Simulation summary

According to optPBE-vdW, D022 TaAl3 [I4/mmm] has a density of states within about 0.4 eV of the Fermi level of 0.197 states/eV per atom.
According to BEEF-vdW, PdNiAu2Sn4 [#10] has a density of states within about 0.4 eV of the Fermi level of 0.416 states/eV per atom.
At the AM05 level, a Hg atom occupying an Al lattice site (13-fold site) in Ti6Ir7Al16 [#225] (1 in 16) shows a density of states within about 0.4 eV of the Fermi level of 0.582 states/eV per atom.
According to HSE06, the neutral Ag vacancy in Ti2AgAl3 [#166] (24-atom cell) has a density of states within about 0.4 eV of the Fermi level of 0.340 states/eV per atom and a spin polarisation near the Fermi level of -32.61 %.
At the r²SCAN+SOC level, Pb substituting for In in Ti4AuInC2 [P-6m2] (1 in 4) shows a density of states within about 0.4 eV of the Fermi level of 0.549 states/eV per atom.
At the r²SCAN+rVV10 level, a neutral Ag-on-Zr antisite in Zr2AgAl2 [P4/mbm] (40-atom cell) shows a density of states within about 0.4 eV of the Fermi level of 0.482 states/eV per atom.
According to OFR2, a Sn atom occupying a Ti lattice site (site 2 of 3) in Ti2S3 [#148] (1 in 12) has a density of states within about 0.4 eV of the Fermi level of 0.612 states/eV per atom.
According to r2SCAN, the neutral vanadium vacancy in Hf2NbVN4 [#8] (32-atom cell) has a density of states within about 0.4 eV of the Fermi level of 0.246 states/eV per atom.